formula & case & theory & remark & core-level Al 2p3/2 binding energy (from the vacuum level of the adsorbate-free surface, calibrated to one measured line) [eV] \\
\hline
pristine α-Al2O3(0001) & surface Al atom (bonded to 3 O, and to O of the adsorbate; 0.3 Å above the adsorbate-free surface's top heavy atom) beside intact adsorbed H2O, 0.73 nm⁻² coverage & HSE06 ΔSCF on r2SCAN+rVV10 geometries & its calibration, in a metal, may not carry over & 78.73 \\